Al3Co (space group P6_3/mmc, no. 194)
functional: r²SCAN
ΔE_f: -0.4 eV/atom
experiment: Al3Co (phase not stated): formation enthalpy = -36.4 kcal/mol (298 K)

NiO6Pt3 (space group Cmmm, no. 65)
functional: r2SCAN+U
ΔE_f: -0.8 eV/atom

Nb2NiSe6 (space group P-3m1, no. 164)
functional: vdW-DF-cx
ΔE_f: -0.7 eV/atom

IrO12Rh3W2 (space group Cmm2, no. 35)
functional: r2SCAN+U
ΔE_f: -1.5 eV/atom